Relaxed structures from a DFT study of Ni on Ga's site at the Ga core of the 90° Shockley partial in GaP (F-43m)

They can include metastable forms and reference structures, such as a clean host or a free molecule. Learned potentials proposed many of the starting structures, and made any amorphous part.

The defect in the dipole's cell (Ga287NiP288, net moment 1 μB), relaxed in r2SCAN:
576
Lattice="18.8726 -18.9398 0.0166 21.1277 18.9398 -0.0294 0 0 15.4207" pbc="T T T"
P 19.65 -16.175 0.013
Ga 21.857 -15.377 0.018
P 15.074 -13.012 0.011
P 21.753 -13.014 0.01
Ga 17.307 -12.218 0.012
P 10.559 -9.857 0.021
P 17.277 -9.853 0.007
Ga 19.509 -9.068 0.005
P 19.544 -6.705 0.001
P 26.16 -6.716 -0.001
Ga 28.376 -5.963 0.018
Ga 8.284 -5.861 0.015
Ga 21.772 -5.914 -0.001
P 28.439 -3.594 0.013
P 8.213 -3.492 0.015
Ga 3.668 -2.754 0.017
Ga 1.067 0.401 0.018
P 13.697 2.724 0.009
P 34.081 2.715 0.003
P 7.357 2.79 -0.002
P 20.319 2.757 -0.011
Ga 22.561 3.561 -0.012
Ga 36.309 3.565 -0.011
P 16.034 5.897 -0.002
P 22.677 5.922 -0.006
P 29.429 5.865 0.032
Ga 18.245 6.689 -0.008
Ga 24.918 6.707 0
Ga 31.676 6.69 0
P 11.672 9.052 -0.012
P 18.283 9.052 -0.001
P 24.958 9.075 -0.003
Ga 13.88 9.812 0.023
Ga 20.495 9.856 -0.008
Ga 27.196 9.873 0.009
P 20.464 12.221 -0.011
P 27.179 12.246 -0.005
Ga 16.05 12.944 -0.008
Ga 22.68 13.018 -0.012
P 22.575 15.38 -0.021
Ga 18.127 16.15 -0.022
P 3.32 -0.399 0.075
Ga 7.744 0.429 0.088
Ni 13.409 0.517 0.107
Ga 29.411 3.476 0.086
P 13.853 12.159 0.066
Ga 30.66 -2.894 0.222
P 31.263 -0.6 0.748
Ga 11.304 0.657 1.465
P 33.329 -0.599 1.641
P 11.761 -3.451 1.802
P 16.327 -16.169 1.935
Ga 18.547 -15.369 1.94
P 18.431 -13.011 1.936
P 25.045 -12.978 1.917
Ga 13.915 -12.251 1.94
Ga 20.65 -12.224 1.935
P 13.91 -9.865 1.933
P 20.615 -9.863 1.929
P 27.22 -9.858 1.915
Ga 16.155 -9.063 1.935
Ga 22.829 -9.069 1.93
Ga 29.442 -9.14 1.927
P 29.433 -6.805 1.933
P 16.194 -6.69 1.934
P 22.858 -6.711 1.925
P 9.448 -6.636 1.941
Ga 18.442 -5.91 1.929
Ga 25.073 -5.937 1.923
Ga 11.707 -5.831 1.879
P 25.166 -3.575 1.917
P 18.565 -3.547 1.929
Ga 33.752 -2.922 1.931
Ga 27.38 -2.823 1.933
Ga 14.077 -2.669 1.882
Ga 20.811 -2.749 1.917
P 27.704 -0.462 1.863
P 21.126 -0.395 1.895
P 14.384 -0.311 1.883
Ga 16.669 0.4 1.882
Ga 23.392 0.406 1.851
Ga 37.761 0.412 1.893
P 4.084 2.764 1.926
P 16.993 2.751 1.906
P 23.686 2.758 1.904
P 10.559 2.869 1.858
Ga 32.838 3.436 1.931
Ga 19.218 3.546 1.91
Ga 25.968 3.523 1.915
Ga 6.252 3.616 1.901
Ga 12.735 3.676 1.901
P 32.793 5.839 1.919
P 19.343 5.908 1.92
P 26.049 5.896 1.921
P 12.766 6.003 1.927
Ga 8.372 6.744 1.877
Ga 14.979 6.713 1.927
Ga 21.565 6.711 1.92
P 14.986 9.057 1.946
P 21.609 9.076 1.922
P 28.332 9.065 1.938
Ga 17.188 9.842 1.928
Ga 23.837 9.873 1.923
P 17.151 12.197 1.928
P 23.816 12.241 1.918
Ga 19.348 13.001 1.918
Ga 26.048 13.05 1.924
P 19.238 15.361 1.905
Ga 21.432 16.169 1.904
P 21.116 18.531 1.906
Ga 9.437 -9.03 1.952
Ga 31.629 -6.057 2.037
P 4.841 -3.523 1.95
Ga 7.079 -2.678 1.979
Ga 4.485 0.41 1.977
Ga 28.305 6.674 1.963
P 6.79 -0.318 2.098
P 30.488 2.656 2.065
P 31.588 -3.718 2.17
Ga 29.857 0.366 2.373
P 11.333 -0.368 3.623
Ga 26.594 0.384 3.741
Ga 34.303 0.388 3.715
Ga 26.117 -9.111 3.847
P 12.814 -6.637 3.836
Ga 21.772 -5.916 3.85
P 28.33 -3.768 3.848
P 21.89 -3.555 3.842
P 15.161 -3.482 3.85
Ga 24.115 -2.767 3.839
Ga 10.749 -2.665 3.781
Ga 17.452 -2.734 3.846
P 17.736 -0.382 3.847
P 24.386 -0.409 3.81
P 36.601 -0.414 3.761
Ga 1.087 0.404 3.839
Ga 20.019 0.403 3.828
P 34.052 2.737 3.837
P 13.735 2.771 3.832
P 20.321 2.757 3.833
Ga 15.942 3.543 3.846
Ga 22.568 3.553 3.831
Ga 36.303 3.553 3.825
Ga 9.474 3.67 3.804
P 22.684 5.921 3.841
P 9.465 6.006 3.803
Ga 18.252 6.692 3.85
Ga 24.927 6.711 3.845
P 24.972 9.087 3.846
Ga 20.494 9.854 3.85
P 20.46 12.217 3.845
P 27.219 12.288 3.848
Ga 22.674 13.012 3.843
P 22.56 15.373 3.833
Ga 18.127 16.169 3.825
P 19.655 -16.175 3.866
Ga 21.862 -15.378 3.871
P 15.07 -13.024 3.862
P 21.749 -13.021 3.863
Ga 17.305 -12.227 3.861
Ga 23.952 -12.228 3.859
P 10.559 -9.867 3.873
P 17.279 -9.863 3.857
P 23.91 -9.875 3.856
Ga 19.51 -9.075 3.856
Ga 12.795 -9.028 3.855
P 26.118 -6.771 3.852
P 19.548 -6.712 3.851
Ga 28.338 -6.09 3.86
Ga 15.076 -5.859 3.853
Ga 8.337 -5.777 3.876
P 34.842 -3.621 3.875
P 8.356 -3.365 3.883
Ga 3.644 -2.762 3.865
P 3.321 -0.401 3.86
Ga 13.538 0.391 3.935
P 27.069 2.715 3.867
P 7.282 2.891 3.852
P 16.041 5.905 3.856
P 29.423 5.858 3.917
Ga 11.673 6.746 3.853
Ga 31.677 6.677 3.855
P 11.665 9.082 3.856
P 18.284 9.052 3.852
Ga 13.887 9.801 3.882
Ga 27.214 9.899 3.858
P 13.87 12.139 3.923
Ga 16.05 12.96 3.862
Ga 29.396 3.469 3.982
Ga 30.445 -2.922 4.1
Ga 7.731 0.586 4.121
P 29.876 -0.613 4.643
Ga 9.934 0.59 5.206
P 27.799 -0.605 5.508
P 33.424 -0.465 5.691
Ga 23.36 0.417 5.746
Ga 37.737 0.401 5.7
P 10.523 2.832 5.701
Ga 8.37 6.739 5.746
P 21.129 18.542 5.734
P 16.305 -16.178 5.785
Ga 18.532 -15.381 5.791
P 18.422 -13.019 5.791
P 25.04 -12.979 5.801
Ga 13.949 -12.215 5.79
Ga 20.643 -12.232 5.791
P 20.607 -9.87 5.786
P 27.22 -9.857 5.778
P 13.927 -9.843 5.779
Ga 16.168 -9.055 5.78
Ga 22.821 -9.078 5.781
Ga 29.436 -9.118 5.802
Ga 9.439 -9.033 5.801
P 29.431 -6.78 5.809
P 16.204 -6.688 5.768
P 22.846 -6.722 5.78
P 9.45 -6.639 5.801
Ga 25.061 -5.961 5.779
Ga 18.449 -5.909 5.773
Ga 11.708 -5.824 5.784
P 4.803 -3.556 5.788
P 25.133 -3.607 5.776
P 18.573 -3.548 5.761
P 11.761 -3.435 5.786
Ga 27.342 -2.914 5.758
Ga 20.818 -2.75 5.766
Ga 33.734 -2.831 5.788
Ga 7.02 -2.701 5.791
Ga 14.084 -2.681 5.819
P 21.12 -0.396 5.751
Ga 4.296 0.397 5.83
Ga 16.681 0.402 5.823
P 4.065 2.766 5.79
P 17.018 2.756 5.776
P 23.667 2.767 5.767
Ga 19.243 3.545 5.768
Ga 25.934 3.55 5.767
Ga 32.921 3.542 5.804
Ga 6.242 3.613 5.799
Ga 12.725 3.588 5.762
P 12.75 5.94 5.768
P 19.353 5.91 5.776
P 26.037 5.915 5.781
P 32.843 5.909 5.781
Ga 14.962 6.695 5.787
Ga 21.574 6.705 5.772
Ga 28.291 6.698 5.818
P 14.98 9.044 5.807
P 21.61 9.07 5.775
P 28.327 9.08 5.792
Ga 17.186 9.829 5.78
Ga 23.835 9.86 5.775
P 17.157 12.182 5.78
P 23.804 12.225 5.77
Ga 19.349 13.007 5.771
Ga 26.031 13.025 5.77
P 19.237 15.372 5.757
Ga 21.434 16.177 5.759
Ga 31.637 -6.045 5.862
P 31.606 -3.702 5.947
P 6.482 -0.386 5.871
P 30.684 2.703 5.925
P 14.4 -0.332 5.964
Ga 31.285 0.408 6.228
P 9.791 -0.377 7.394
Ga 10.405 -2.671 7.624
P 24.531 -0.404 7.616
Ga 26.839 0.39 7.575
Ga 34.541 0.373 7.573
Ga 9.491 3.633 7.639
P 19.642 -16.176 7.724
Ga 21.847 -15.378 7.728
P 15.075 -13.014 7.722
P 21.749 -13.015 7.721
Ga 17.308 -12.22 7.721
Ga 23.946 -12.19 7.716
P 10.559 -9.86 7.731
P 17.277 -9.853 7.714
P 23.921 -9.839 7.712
Ga 12.803 -9.053 7.71
Ga 19.509 -9.069 7.713
Ga 26.136 -9.068 7.703
P 12.845 -6.677 7.689
P 19.544 -6.704 7.707
P 26.158 -6.713 7.71
Ga 28.376 -5.963 7.73
Ga 8.266 -5.878 7.728
Ga 15.104 -5.903 7.706
Ga 21.772 -5.912 7.706
P 28.439 -3.594 7.724
P 34.836 -3.645 7.702
P 8.178 -3.518 7.728
P 15.232 -3.545 7.697
P 21.893 -3.546 7.698
Ga 3.659 -2.755 7.728
Ga 17.5 -2.757 7.7
Ga 24.122 -2.753 7.695
P 17.843 -0.409 7.691
P 36.749 -0.42 7.663
Ga 1.057 0.399 7.732
Ga 20.067 0.404 7.682
P 27.103 2.735 7.671
P 34.082 2.715 7.714
P 7.334 2.774 7.703
P 20.333 2.76 7.699
P 13.814 2.892 7.708
Ga 16.006 3.609 7.706
Ga 22.571 3.562 7.698
Ga 36.311 3.564 7.7
P 22.68 5.923 7.704
P 29.428 5.865 7.742
P 9.461 5.974 7.665
P 16.073 5.951 7.713
Ga 11.672 6.715 7.693
Ga 18.278 6.722 7.705
Ga 24.919 6.704 7.71
Ga 31.675 6.688 7.71
P 11.668 9.054 7.701
P 18.297 9.075 7.711
P 24.955 9.071 7.708
Ga 13.878 9.813 7.735
Ga 20.505 9.868 7.703
Ga 27.191 9.865 7.72
P 20.466 12.229 7.7
P 27.166 12.233 7.705
Ga 16.051 12.945 7.702
Ga 22.681 13.021 7.698
P 22.57 15.381 7.69
Ga 18.129 16.151 7.69
P 3.303 -0.401 7.789
Ga 7.592 0.389 7.777
Ga 29.41 3.476 7.796
P 13.853 12.16 7.777
Ga 30.66 -2.894 7.933
Ga 13.391 0.594 7.942
P 31.263 -0.6 8.459
Ga 11.172 0.588 9.008
P 33.33 -0.599 9.352
P 11.78 -3.43 9.499
P 10.555 2.833 9.541
P 16.328 -16.17 9.648
P 18.43 -13.011 9.648
P 25.042 -12.984 9.629
Ga 20.649 -12.224 9.648
P 13.911 -9.868 9.643
P 20.613 -9.862 9.64
P 27.217 -9.855 9.626
Ga 16.157 -9.069 9.645
Ga 22.827 -9.067 9.641
Ga 29.44 -9.141 9.641
P 29.432 -6.805 9.645
P 16.199 -6.698 9.645
P 22.855 -6.708 9.635
P 9.454 -6.632 9.649
Ga 18.446 -5.915 9.638
Ga 25.071 -5.935 9.634
Ga 11.715 -5.815 9.584
P 18.576 -3.552 9.636
P 25.163 -3.571 9.626
Ga 33.752 -2.922 9.642
Ga 27.377 -2.821 9.643
Ga 14.134 -2.697 9.604
Ga 20.82 -2.748 9.626
P 27.699 -0.46 9.572
P 21.15 -0.395 9.603
Ga 16.843 0.395 9.64
Ga 23.407 0.407 9.559
Ga 37.765 0.412 9.611
P 4.072 2.761 9.637
P 17.043 2.759 9.63
P 23.692 2.761 9.617
Ga 32.837 3.435 9.642
Ga 25.971 3.525 9.626
Ga 6.242 3.607 9.608
Ga 19.254 3.556 9.631
Ga 12.718 3.672 9.616
P 32.792 5.838 9.63
P 19.359 5.917 9.633
P 26.051 5.898 9.633
P 12.764 5.999 9.637
Ga 8.365 6.747 9.586
Ga 14.98 6.716 9.642
Ga 21.577 6.716 9.633
P 21.613 9.08 9.633
P 28.335 9.067 9.648
Ga 17.188 9.845 9.64
Ga 23.839 9.874 9.634
P 17.151 12.2 9.64
P 23.814 12.24 9.63
Ga 19.349 13.003 9.63
Ga 26.043 13.045 9.636
P 19.239 15.363 9.618
Ga 21.433 16.171 9.618
P 21.123 18.533 9.63
Ga 18.547 -15.369 9.655
Ga 13.915 -12.253 9.65
Ga 9.441 -9.027 9.662
Ga 31.628 -6.058 9.748
P 4.829 -3.529 9.662
Ga 7.063 -2.687 9.695
P 14.65 -0.385 9.662
Ga 4.458 0.406 9.702
Ga 28.307 6.676 9.674
P 14.986 9.06 9.658
P 6.743 -0.332 9.83
P 30.486 2.656 9.775
P 31.588 -3.718 9.881
Ga 29.853 0.366 10.082
P 11.353 -0.355 11.221
Ga 34.303 0.388 11.426
P 12.819 -6.634 11.542
Ga 10.768 -2.641 11.48
P 24.386 -0.406 11.527
P 36.6 -0.414 11.474
Ga 26.594 0.386 11.454
P 34.051 2.738 11.548
P 13.744 2.76 11.523
Ga 22.58 3.558 11.55
Ga 36.303 3.553 11.538
Ga 9.47 3.67 11.472
P 9.464 6.005 11.505
P 22.563 15.375 11.547
Ga 18.127 16.169 11.537
P 19.658 -16.175 11.582
Ga 21.865 -15.379 11.587
P 15.07 -13.024 11.574
P 21.75 -13.022 11.576
Ga 17.305 -12.227 11.574
Ga 23.953 -12.229 11.57
P 10.56 -9.865 11.584
P 17.279 -9.862 11.571
P 23.909 -9.875 11.566
Ga 19.509 -9.074 11.568
Ga 26.116 -9.11 11.559
Ga 12.796 -9.025 11.563
P 26.116 -6.769 11.562
P 19.547 -6.712 11.564
Ga 28.336 -6.089 11.57
Ga 15.085 -5.869 11.569
Ga 21.771 -5.914 11.562
Ga 8.343 -5.771 11.583
P 28.328 -3.767 11.558
P 21.89 -3.553 11.556
P 34.842 -3.621 11.586
P 15.187 -3.502 11.572
P 8.369 -3.359 11.585
Ga 3.648 -2.761 11.582
Ga 24.114 -2.764 11.552
Ga 17.475 -2.74 11.56
P 3.339 -0.399 11.606
P 17.842 -0.396 11.595
Ga 1.099 0.405 11.568
Ga 13.572 0.375 11.585
Ga 20.086 0.402 11.56
P 27.069 2.716 11.579
P 20.339 2.761 11.558
P 7.285 2.878 11.553
Ga 15.947 3.541 11.553
P 16.044 5.904 11.565
P 22.691 5.925 11.556
P 29.424 5.86 11.628
Ga 11.674 6.737 11.565
Ga 18.253 6.693 11.559
Ga 24.931 6.715 11.558
Ga 31.678 6.679 11.566
P 11.666 9.075 11.568
P 18.285 9.052 11.563
P 24.976 9.09 11.558
Ga 13.885 9.8 11.594
Ga 20.495 9.856 11.561
Ga 27.217 9.903 11.568
P 13.87 12.138 11.634
P 20.461 12.218 11.557
P 27.224 12.292 11.557
Ga 16.05 12.959 11.574
Ga 22.675 13.014 11.555
Ga 29.396 3.47 11.694
Ga 30.444 -2.921 11.81
Ga 7.763 0.574 11.821
P 29.875 -0.613 12.353
Ga 10.007 0.599 12.853
P 27.799 -0.604 13.22
P 33.421 -0.465 13.4
Ga 37.736 0.402 13.413
P 10.515 2.849 13.377
P 16.306 -16.177 13.497
Ga 18.534 -15.38 13.505
P 18.422 -13.018 13.504
P 25.047 -12.98 13.51
Ga 13.948 -12.213 13.501
Ga 20.643 -12.231 13.503
P 20.607 -9.869 13.498
P 27.222 -9.859 13.487
P 13.927 -9.84 13.489
Ga 16.168 -9.054 13.496
Ga 22.821 -9.077 13.492
Ga 29.437 -9.119 13.512
Ga 9.442 -9.027 13.511
P 29.431 -6.78 13.518
P 16.205 -6.689 13.489
P 22.845 -6.721 13.491
P 9.458 -6.632 13.507
Ga 25.061 -5.961 13.491
Ga 18.45 -5.91 13.49
Ga 11.716 -5.813 13.487
P 25.132 -3.607 13.488
P 4.82 -3.547 13.5
P 18.575 -3.55 13.485
P 11.784 -3.425 13.482
Ga 27.341 -2.913 13.469
Ga 20.82 -2.751 13.485
Ga 33.733 -2.831 13.498
Ga 7.046 -2.698 13.501
Ga 14.104 -2.637 13.516
P 21.139 -0.398 13.494
Ga 16.675 0.389 13.5
Ga 23.371 0.417 13.474
P 17.001 2.745 13.487
P 4.083 2.767 13.504
P 23.672 2.768 13.486
Ga 19.226 3.542 13.482
Ga 32.92 3.543 13.514
Ga 6.261 3.612 13.504
Ga 12.727 3.552 13.469
Ga 25.938 3.552 13.482
P 12.753 5.917 13.477
P 19.347 5.906 13.486
P 26.04 5.918 13.493
P 32.842 5.91 13.491
Ga 8.377 6.736 13.453
Ga 14.956 6.687 13.495
Ga 21.57 6.705 13.484
Ga 28.294 6.702 13.53
P 14.978 9.037 13.516
P 21.61 9.07 13.486
P 28.331 9.084 13.503
Ga 17.184 9.824 13.491
Ga 23.837 9.863 13.486
P 17.156 12.178 13.491
P 23.81 12.229 13.481
Ga 19.348 13.005 13.482
Ga 26.039 13.032 13.48
P 19.238 15.37 13.469
Ga 21.435 16.176 13.472
P 21.127 18.541 13.451
Ga 31.637 -6.045 13.573
P 6.574 -0.374 13.626
Ga 4.36 0.403 13.564
P 30.684 2.704 13.635
P 31.605 -3.702 13.657
P 14.395 -0.289 13.651
Ga 31.283 0.409 13.938
P 10.048 -0.317 15.116
Ga 10.457 -2.658 15.332
P 24.537 -0.406 15.338
Ga 26.843 0.389 15.291
Ga 34.537 0.373 15.281
Ga 9.514 3.638 15.339
Ga 23.949 -12.189 15.424
P 23.923 -9.839 15.42
Ga 26.139 -9.071 15.413
Ga 12.803 -9.048 15.42
P 12.842 -6.671 15.399
Ga 15.097 -5.884 15.418
P 34.835 -3.646 15.411
P 15.213 -3.522 15.413
P 21.894 -3.548 15.415
Ga 24.123 -2.754 15.41
Ga 17.483 -2.75 15.414
P 17.792 -0.402 15.409
P 36.743 -0.421 15.371
Ga 20.03 0.402 15.403
P 27.106 2.735 15.383
Ga 15.895 3.533 15.402
P 9.472 5.977 15.376
Ga 11.683 6.714 15.398
